Calculated properties

compound  symmetry  method  net magnetization [μB per atom]
rhombohedral cesium barium iodide Cs4BaI5  R-3m, No. 166  r²SCAN  0.0